DFT results

r2SCAN+rVV10 predicts that substitutional lutetium on the yttrium site (Lu_Y) in Y₂CrAgC (space group #123) (1 in every 12 substituted) has an energy of substitution of 0.02 eV.
optB86b-vdW gives Ge₅Si₂ (space group #8) a calculated largest eigenvalue gap in the neighborhood of the Fermi level of 0.337 eV and a calculated gap between the highest occupied and lowest unoccupied levels of 0.337 eV.
PET-MAD-S 1.6+D3(BJ) (machine-learned potential) gives In4GaP5 (space group I-4) a Hill shear modulus of 34.43 GPa, a modulus of elasticity (Hill average) of 88.58 GPa, an elastic stiffness constant C11 of 106.9 GPa, an elastic stiffness constant C12 of 45.10 GPa, an elastic stiffness constant C13 of 54.93 GPa and an elastic stiffness constant C33 of 98.31 GPa.
MS2 predicts that the (101) surface of cadmium sulfide (space group #136) (t_film = 10.7 Å) has a CBM depth below vacuum of 4.14 eV. In experiments on CdS (P63mc), the electron affinity is 4.5 eV (approximate value).
MACE-MPA-0 (machine-learned potential) gives substitutional silver on the tin site (Ag_Sn) in LiNbO3-type zinc metastannate (1 in every 8 substituted) an energy of substitution of 5.98 eV.
r²SCAN predicts that Al substituting for Ge (4-fold site) in LiLaGe2 (space group Pnma) (1 in 16) has a unit cell dimension a of 7.929 Å, a lattice parameter b of 4.029 Å, a unit-cell edge length c of 10.92 Å, a ⟨d_NN⟩ (dopant site, 4-fold coordination) of 2.618 Å and a change in cell volume per atom of 0.827 %.
r²SCAN predicts that LiYS₂ (space group #166) has a density ρ of 3.252 g/cm³, a mean nearest-neighbour distance of 2.734 Å and an avg. distance from Li to its 6 NNs of 2.735 Å.
PBEsol+DMFT gives the (010) surface of RhAsS (space group #29) (t_film = 17.3 Å) a largest long-lived d-shell local moment in the paramagnetic state of 0.042 μB and a largest instantaneous d-electron local moment of 1.194 μB.
r2SCAN+D3(BJ)-ATM predicts that the (110) surface of Lu₂Zr₂O₇ (space group #12) (t_film = 10.9 Å) has a CBM depth below vacuum of 2.84 eV.
HSE06 gives the (010) surface of Ba₂Au₆AgZn (space group #12) (t_film = 13.8 Å) (remark: doubtful: it includes the strain energy of another functional's geometry) a γ_surf of 0.56 J/m2.
PBEsol predicts that SrPb₂Se₃ (space group #71) has a low-frequency dielectric constant of 52.7.
PBEsol+DMFT gives NbInS2 (space group P-6m2) a largest long-lived d-shell local moment in the paramagnetic state of 0.089 μB, a largest instantaneous d-electron local moment of 1.677 μB and a quasiparticle mass renormalisation of 1.057.